Simulation summary

| Formula | System | Theory | Remark | Thermochemical reaction threshold ΔE(0 K) [eV] |
|---|---|---|---|---|
| EI fragmentation NbO(OH)2 + e⁻ → [OH]⁺ + NbO(OH) + 2e⁻ (gas phase) | - | B2GP-PLYP-D3(BJ)//ωB97X-D3(BJ) | not checked against measurements | 18.31 |
| gas-phase dissociative ionization e⁻ + CoCl(tmeda) → Co(tmeda) + Cl⁺ + 2 e⁻ | tmeda: tetramethylethylenediamine | r2SCAN-D4//ωB97X-D3(BJ) | not checked against measurements; a ground state's spin is unsure | 18.15 |
| gas-phase dissociative electron attachment e⁻ + InMeI2 → InI2 + CH3⁻ | - | ωB97M-V//ωB97X-D3(BJ) | not checked against measurements | 2.49 |
| SiCl2 + F⁺ + 2e⁻ channel in the electron ionization of gas-phase SiFCl2 | - | B2GP-PLYP-D3(BJ)//ωB97X-D3(BJ) | not checked against measurements | 22.01 |
| gas-phase dissociative electron attachment e⁻ + HfMeCl3 → HfMeCl2⁻ + Cl | - | ωB97M-V//ωB97X-D3(BJ) | not checked against measurements | 4.39 |
| gas-phase ion-pair formation e⁻ + TaCl4(StBu) → TaCl4⁻ + StBu⁺ (rearranged) + e⁻ | - | ωB97M-V//ωB97X-D3(BJ) | not checked against measurements; a ground state's spin is unsure | 6.97 |
| the gas-phase dissociative electron attachment e⁻ + SnEt3Cl → SnEt3 + Cl⁻ | - | B2GP-PLYP-D3(BJ)//ωB97X-D3(BJ) | not checked against measurements | 0.76 |
| GaH2 + I⁺ + 2e⁻ channel in the electron ionization of gas-phase GaH2I | - | ωB97M-V//ωB97X-D3(BJ) | not checked against measurements | 13.52 |
| the gas-phase dissociative electron attachment e⁻ + CClBrI2 → CClBrI⁻ + I | - | ωB97M-V//ωB97X-D3(BJ) | not checked against measurements | -0.67 |
| SiH3⁻ + Ir(CO)3 fragmentation channel in DEA to gaseous Ir(SiH3)(CO)3 | - | CCSD(T)//ωB97X-D3(BJ) | not checked against measurements | 1.82 |
| gas-phase dissociative ionization e⁻ + Ru(PhEt)(C4H6) → Ru(C4H6)⁺ + PhEt + 2 e⁻ | PhEt: ethylbenzene, ligand: butadiene | B2GP-PLYP-D3(BJ)//ωB97X-D3(BJ) | not checked against measurements | 9.99 |
| gas-phase dissociative electron attachment e⁻ + SnEtCl → SnEt⁻ + Cl | - | PBE0-D3(BJ)//ωB97X-D3(BJ) | not checked against measurements | 2.99 |
| gas-phase electron-impact dissociative ionization e + NbFCl3 → NbFCl2⁺ + Cl + 2e | - | ωB97M-V//ωB97X-D3(BJ) | not checked against measurements | 12.27 |
| gas-phase ion-pair formation e⁻ + Zn(OH)(iPr-amd) → Zn(iPr-amd)⁺ + OH⁻ + e⁻ | iPr-amd: N,N'-diisopropylacetamidinato | r2SCAN-D4//ωB97X-D3(BJ) | not checked against measurements | 8.99 |
| the gas-phase dissociative ionization e⁻ + Fe(CO)(NO)2 → Fe(NO)2⁺ + CO + 2 e⁻ | - | ωB97M-V//ωB97X-D3(BJ) | not checked against measurements; spin-contaminated | 8.88 |
| gas-phase dissociative electron attachment e⁻ + GeMe2F → GeMeF + CH3⁻ | - | r2SCAN-D4//ωB97X-D3(BJ) | not checked against measurements | 1.77 |